| formula | case | theory | remark | stable charge state q at E<sub>F</sub> = E<sub>V</sub> (amorphous ZrO<sub>2</sub>) [e] | defect charge state with the Fermi level at the conduction band edge of amorphous ZrO<sub>2</sub> [e] |
|---|---|---|---|---|---|
| interstitial H near the interface of amorphous ZrO2 on amorphous SiO2 | 1.3 Å into the amorphous SiO2 from interface 1, bonded to 1 O at charge +1, bonded to 1 Si at charge -1 | HISS | one site in one model; shallow levels aren't counted; its depth differs with its charge | 1 | -1 |